Simulation summary

Al3As2Sb in Imm2, no. 44 / r²SCAN (remark: doubtful: it includes the strain energy of another functional's geometry) / formation enthalpy -0.48 eV atom⁻¹
Hf2PbBaO6 in Cm, no. 8 / GW (G₀W₀@PBE) (remark: doubtful: the step to a band edge, which was taken from another method's bands, may not hold here) / calculated minimum direct band gap 4.843 eV
Sn3GeO8 in Pmmm, no. 47 / PBE+D3(BJ) (remark: doubtful: it includes the strain energy of another functional's geometry) / energy relative to the ordered Immm structure 18.12 meV per atom
Al3In5N8 in C2/m, no. 12, C2/m-ordered, unlike-pair fraction 58% / PET-OMat-S (machine-learned potential) / formation enthalpy -0.17 eV atom⁻¹